First-principles data

La₄PtO₇ (space group C2/m, no. 12) was studied in r2SCAN (remark: has imaginary modes; without LO-TO splitting), where its maximum zone-center phonon frequency (no LO-TO splitting) equals 589 cm-1.
Within r2SCAN, Y₃Ta₂N₆ (space group I4/mmm, no. 139) is found to have a calculated Eg of 0.00 eV.
Hole transport in Ag₂In₂Te₃S (space group C2, no. 5) was studied in HSE06 + SOC, where its Seebeck coefficient (1e+18 cm⁻³ doping, 900 K) equals 611 μV K⁻¹, its Seebeck coefficient (1e+19 cm⁻³ doping, 900 K) equals 439 μV K⁻¹, its Seebeck coefficient (1e+20 cm⁻³ doping, 900 K) equals 253 μV K⁻¹ and its Seebeck coefficient (1e+21 cm⁻³ doping, 900 K) equals 106 μV K⁻¹.
Within HSE06 + SOC, electrons as charge carriers in BaCdSbF (space group P4/nmm, no. 129) is found to have a Seebeck coefficient (1e+18 cm⁻³ doping, 900 K) of -329 μV K⁻¹, a Seebeck coefficient (1e+19 cm⁻³ doping, 900 K) of -295 μV K⁻¹ and a Seebeck coefficient (1e+20 cm⁻³ doping, 900 K) of -114 μV K⁻¹.
Within r2SCAN, LiAl(CN2)2 (space group Pbcn) is found to have a vibrational free energy at 50 K of 115 meV/atom, a vibrational free energy at 100 K of 115 meV/atom, a vibrational free energy at 200 K of 110 meV/atom, a vibrational free energy at 298 K of 99 meV/atom, a vibrational free energy at 600 K of 37 meV/atom and a vibrational free energy at 1000 K of -94 meV/atom.
Within r2SCAN+rVV10, Ag₂HgSnTe₂Se₂ (space group Fmm2, no. 42) (remark: has imaginary modes; without LO-TO splitting) is found to have a maximum zone-center phonon frequency (no LO-TO splitting) of 209 cm-1.
Within r2SCAN, YMg₂Cu₉ (space group P6₃/mmc, no. 194) is found to have a root-mean-square displacement of Y along one axis at 298 K of 0.092 Å, a root-mean-square displacement of Mg along one axis at 298 K of 0.097 Å and a root-mean-square displacement of Cu along one axis at 298 K of 0.087 Å.
Within r2SCAN, Gd₂GeB₂O₈ (space group Pbcn, no. 60) (at a temperature of 300 K) is found to have a phonon frequency at 50% of cumulative κ_lat (grain size 100 nm) of 75 cm-1 and a phonon frequency at 90% of cumulative κ_lat (grain size 100 nm) of 346 cm-1.